First-principles data

Within r²SCAN+rVV10, the reaction SiCl2* → SiCl* + Cl* (decomposition of an adsorbed fragment; the group's Cl moves to a surface Si atom that is two bonds from its site) bridging the two atoms of one dimer (Si and Si) on (001)-(2×1) surface of Si, clean away from the reaction site (2.36 nm² cell) (remark: a state with two lone dangling bonds may have a lower, spin-polarized form) is found to have a new Cl-Si bond length in the product of 2.08 Å. the reaction iPr-dad* → CH3CH(CH3)NCHCNCH(CH3)CH3* + H* on Si-terminated CoSi2(111) (iPr-dad: 1,4-diisopropyl-1,4-diazabutadiene) was studied in harmonic transition-state theory on optB88-vdW//rev-vdW-DF2 (remark: the same calculation in rev-vdW-DF2 missed its lab check on barriers; the barrier may be too low, as DFT didn't follow the whole path), where its log10 k_fwd (s⁻¹) at 200 °C equals 9.1, its log10 k_fwd (s⁻¹) at 300 °C equals 10.0, its log10 k_fwd (s⁻¹) at 400 °C equals 10.6, its log10 of the reverse rate constant in s⁻¹ at 300 °C, per site at unit coverages equals 7.0 and its log10 of the reactive sticking probability at 300 °C equals 0.0. interstitial C near the interface of SiO2 on the polar faces of 4H-SiC (2.2 Å into the amorphous SiO2 from interface 2, the C face, (000-1), of 4H-SiC against SiO2, bonded to 2 O + 1 Si at charge +2, bonded to 1 O + 2 Si at charge -2) was studied in HISS (remark: one site in one model; one charge is only metastable; the same calculation in HSE06 missed its lab check), where its (-1/-2) charge transition level above the VBM of 4H-SiC equals 4.72 eV. Within rev-vdW-DF2, Co(CH₃C(O)CHC(CH₂)O)(acac)* → Co(acac)* + CH₃C(O)CHC(CH₂)O* on the Co/Si-terminated CoSi(100) surface (acac: acetylacetonate) (remark: this method missed its lab check; DFT didn't follow the whole path) is found to have a forward activation barrier from the adsorbed reactant of 0.97 eV.